Task: estimate the rev-vdW-DF2 result for adsorbed CHCCHCC on CoAl(110) (mixed Al/Co termination, I precoverage 3.3 nm⁻²) (0.91 nm² cell).
Answer: shortest C–Co bond length between adsorbate and surface 1.84 Å, shortest C–Al bond length between adsorbate and surface 2.14 Å, longest C-C bond length in the adsorbate 1.44 Å and d(C–H) in the adsorbate 1.10 Å